{"formula": "rhombohedral TiHfCd2O6", "sg": "R3", "case": "under uniaxial strain of -3% in the [0001] direction", "xc": "HSE06", "a [Å]": 5.411, "c-axis lattice parameter [Å]": 14.52, "density [g/cm3]": 7.402, "mean NN distance [Å]": 2.012, "shortest Hf–neighbor distance in the first coordination shell [Å]": 2.016, "largest Hf–ligand distance in the first coordination shell [Å]": 2.141}
{"formula": "hexagonal Ni6HfGe6", "sg": "P6/mmm", "case": "(0001) plane strained biaxially by -0.75%", "xc": "r²SCAN", "a [Å]": 5.030, "c-axis lattice parameter [Å]": 7.752, "density [g/cm3]": 9.447, "mean NN distance [Å]": 2.446, "shortest Ni–neighbor distance in the first coordination shell [Å]": 2.420, "largest Ni–ligand distance in the first coordination shell [Å]": 2.611}